Computed values

Compound & Symmetry & Case & Method & Density of states within about 0.4 eV of the Fermi energy [states/eV per atom] \\
\hline
Al$_4$C$_5$Zr$_2$ & C2/m, no. 12 & Cu$_{\mathrm{Al}}$ center (site 2 of 2), on 1 of 12 sublattice sites & r2SCAN & 0.251 \\